Computed values

Task: estimate the r2SCAN result for CdTi5Nb6O26 (P2/m).
Answer: density ρ 4.37 g/cc, energy relative to competing phases 53 meV atom⁻¹ and cohesive energy of the solid 6.55 eV per atom

Q: What does r2SCAN give for monoclinic TaNi$_{4}$IrCuTe$_{2}$ (C2/m, No. 12)?
A: The density ρ is 10.88 g/cc, the energy relative to competing phases is 31 meV atom⁻¹, the cohesive energy of the solid is 4.98 eV per atom and the electronic DOS g(E$_{F}$) is 0.36 per eV per atom.

Q: What does r2SCAN+rVV10 give for CaAu3Ga4 (P4/mmm)?
A: The density ρ is 9.63 g/cc, the energy relative to competing phases is 11 meV atom⁻¹, the cohesive energy of the solid is 3.66 eV per atom and the electronic DOS g(E$_{F}$) is 0.33 per eV per atom.

Task: estimate the r2SCAN result for Na2Y4SnSe2S6 (C2/m).
Answer: density ρ 3.87 g/cc, energy relative to competing phases 55 meV atom⁻¹ and cohesive energy of the solid 4.91 eV per atom